First-principles data

Within DFT (PBEsol), F substituting for O (next to 4 Y) in Y3ScO6 (P3m1) (1 in 18) (remark: doubtful: the moment doesn't fit the electron count, so bands are partly filled on this k-mesh) is found to have a net spin moment of the cell of 0.750 μB and a largest spin moment on one atom of 0.090 μB.
A neutral O vacancy in KTaO3 (Pm-3m) (40-atom cell) was studied in DFT (PBEsol), where its net spin moment of the cell equals 0.056 μB and its largest spin moment on one atom equals 0.003 μB.
A Ge atom occupying a Ga lattice site (Ge_Ga) (site 3 of 5) in trigonal Ga₅AlP₃Sb₃ (P3m1) (5% Ge) was studied in DFT (PBEsol) (remark: doubtful: the moment doesn't fit the electron count, so bands are partly filled on this k-mesh), where its net spin moment of the cell equals 0.548 μB and its largest spin moment on one atom equals 0.086 μB.
A neutral Ge monovacancy (V_Ge) (site 1 of 2) in orthorhombic Ge₃Si₅ (Amm2) (under +4.5% of biaxial strain in the (001) plane, 32-atom cell) was studied in MS2 (remark: doubtful), where its net spin moment of the cell equals 0.444 μB and its largest spin moment on one atom equals 0.079 μB.
An O atom occupying a Cl lattice site (O_Cl) in cubic potassium palladium chloride (K₂PdCl₆) (Fm3̄m) (1 in 24) was studied in AM05 (remark: doubtful), where its net spin moment of the cell equals 1 μB and its largest spin moment on one atom equals 0.831 μB.
A neutral N monovacancy (V_N) in r-BN (50-atom cell) was studied in rVV10, where its net spin moment of the cell equals 1 μB and its largest spin moment on one atom equals 0.047 μB.
Au substituting for Zn in ZnSiN2 (Cm) (under +3% of biaxial strain in the (11-20) plane (on the ordered crystal's own axes), 12.5% Au) was studied in DFT (PBE) (remark: doubtful: the moment doesn't fit the electron count, so bands are partly filled on this k-mesh), where its net spin moment of the cell equals 0.899 μB and its largest spin moment on one atom equals 0.143 μB.
A neutral Sn vacancy in SnSi2O6 (C2/c) (36-atom cell) was studied in DFT (PBE), where its net spin moment of the cell equals 4 μB and its largest spin moment on one atom equals 0.581 μB.
Within DFT (PBE), an Al atom occupying a Cr lattice site (Al_Cr) in a sheet of GeCrTe₃ (16.7% Al) is found to have a net spin moment of the cell of 15 μB and a largest spin moment on one atom of 3.291 μB.
Within optB88-vdW, Ga substituting for Sn in Ba2SnO4 (Pbam) (1 in 4) is found to have a net spin moment of the cell of 1 μB and a largest spin moment on one atom of 0.341 μB.
An As atom occupying a S lattice site (As_S) (site 5 of 7) in trigonal W₂Mo₂S₇Te (P3m1) (1 in 21) was studied in DFT (r2SCAN) (remark: doubtful), where its net spin moment of the cell equals 0.223 μB and its largest spin moment on one atom equals 0.033 μB.
Within LAK, a Se atom occupying a Br lattice site (Se_Br) in trigonal magnesium vanadium bromide (Mg₂VBr₆) (P3̄1m) (16.7% Se) is found to have a net spin moment of the cell of 2 μB and a largest spin moment on one atom of 2.350 μB.
Se substituting for F in CaF2 (Fm-3m) (1 in 16) was studied in DFT (r2SCAN), where its net spin moment of the cell equals 1 μB and its largest spin moment on one atom equals 0.483 μB.
Within TPSS, a P atom occupying a C lattice site (P_C) in 2H-SiC (1 in 24) (remark: doubtful) is found to have a net spin moment of the cell of 0.211 μB and a largest spin moment on one atom of 0.003 μB.
Within DFT (LDA), Ga substituting for Sn in SnSbPS6 (R3) (1 in 4) (remark: doubtful) is found to have a net spin moment of the cell of 0.043 μB and a largest spin moment on one atom of 0.002 μB.
Within RPBE, Nb substituting for Ti (site 1 of 3) in HfTi3O8 (Cm) (16.7% Nb) (remark: doubtful) is found to have a net spin moment of the cell of 0.355 μB and a largest spin moment on one atom of 0.069 μB.
A neutral N monovacancy (V_N) (site 1 of 6) in orthorhombic yttrium scandium nitride (Y₃Sc₅N₈) (Pmm2) (32-atom cell) was studied in DFT (PBEsol) (remark: doubtful), where its net spin moment of the cell equals 0.222 μB and its largest spin moment on one atom equals 0.011 μB.
Within DFT (PBE), a neutral Na monovacancy (V_Na) in tetragonal sodium manganese zinc antimonide (Na₂MnZnSb₂) (P4̄m2) (24-atom cell) (remark: doubtful: the moment doesn't fit the electron count, so bands are partly filled on this k-mesh) is found to have a net spin moment of the cell of 0.554 μB and a largest spin moment on one atom of 3.845 μB.
Within DFT (PBEsol), an Ag atom occupying a Zn lattice site (Ag_Zn) (site 1 of 5) in rhombohedral Zn₅SeTe₄ (R3m) (1 in 20) (remark: doubtful: the moment doesn't fit the electron count, so bands are partly filled on this k-mesh) is found to have a net spin moment of the cell of 0.553 μB and a largest spin moment on one atom of 0.051 μB.
Within DFT (PBEsol), a Hf atom occupying a Sb lattice site (Hf_Sb) in trigonal BaSb₂O₆ (P3̄1m) (1 in 6) is found to have a net spin moment of the cell of 0.999 μB and a largest spin moment on one atom of 0.116 μB.
Within DFT (PBEsol), a neutral Te monovacancy (V_Te) (next to 3 Mn) in a sheet of manganese bismuth telluride (MnBi₂Te₄) (under +0.8% of biaxial strain in its plane, 28-atom cell) (remark: doubtful: the moment doesn't fit the electron count, so bands are partly filled on this k-mesh) is found to have a net spin moment of the cell of 19.59 μB and a largest spin moment on one atom of 4.037 μB.
Within HSEsol, a Se atom occupying an As lattice site (Se_As) in WZ AlAs (1 in 18) (remark: doubtful) is found to have a net spin moment of the cell of 1 μB.
Within HSE06+D3(BJ), a Ge atom occupying an Al lattice site (Ge_Al) (site 1 of 5) in trigonal indium aluminum nitride (InAl₅N₆) (P3m1) (20% Ge) (remark: doubtful) is found to have a net spin moment of the cell of 0.040 μB and a largest spin moment on one atom of 0.015 μB.
Within PBE+D3(BJ), a Se atom occupying an I lattice site (Se_I) (6-fold site) in rhombohedral KYF₂I₂ (R3m) (1 in 8) (remark: doubtful: the moment doesn't fit the electron count, so bands are partly filled on this k-mesh) is found to have a net spin moment of the cell of 0.556 μB and a largest spin moment on one atom of 0.121 μB.
Within PW91, Cl substituting for O (site 2 of 4) in Ca2GeO4 (P21/c) (1 in 16) is found to have a net spin moment of the cell of 1 μB and a largest spin moment on one atom of 0.275 μB.
Within DFT (PBE), a N atom occupying an O lattice site (N_O) (next to 1 Mg and 4 Zn) in trigonal magnesium zinc oxide (Mg₂ZnO₃) (P3̄m1) (16.7% N) (remark: doubtful: the moment doesn't fit the electron count, so bands are partly filled on this k-mesh) is found to have a net spin moment of the cell of 0.712 μB and a largest spin moment on one atom of 0.301 μB.
Within rev-vdW-DF2, a neutral Te monovacancy (V_Te) (site 2 of 4) in hexagonal tungsten molybdenum telluride (WMo₃Te₈) (P6̄m2) (36-atom cell) is found to have a net spin moment of the cell of 1.997 μB and a largest spin moment on one atom of 0.579 μB.
Within DFT (LDA), a neutral Sb self-interstitial (Sbᵢ) in orthorhombic aluminum antimonide (AlSb) (Cmc2₁) (under +0.5% of biaxial strain in the (11-20) plane, 32-atom cell) (remark: doubtful) is found to have a net spin moment of the cell of 0.000 μB and a largest spin moment on one atom of 0.000 μB.
Within DFT (PBE), a neutral Bi vacancy in tetragonal zircon BiVO4 (I41/amd) (36-atom cell) (remark: doubtful: the moment doesn't fit the electron count, so bands are partly filled on this k-mesh) is found to have a net spin moment of the cell of 2.356 μB and a largest spin moment on one atom of 0.264 μB.
A Bi atom occupying a Se lattice site (Bi_Se) (next to 3 W) in hexagonal tungsten molybdenum selenide (WMoSe₄) (P6̄m2) (1 in 16) was studied in DFT (LDA) (remark: doubtful), where its net spin moment of the cell equals 0.001 μB and its largest spin moment on one atom equals 0.000 μB.
Within DFT (LDA), a Bi atom occupying a Ge lattice site (Bi_Ge) in rutile GeO₂ (P4₂/mnm) (1 in 8) (remark: doubtful) is found to have a net spin moment of the cell of 0.000 μB and a largest spin moment on one atom of 0.000 μB.
Within DFT (PBEsol), a neutral Al vacancy (site 3 of 3) in GaAlP2 (P3m1) (36-atom cell) (remark: doubtful) is found to have a net spin moment of the cell of 0.974 μB.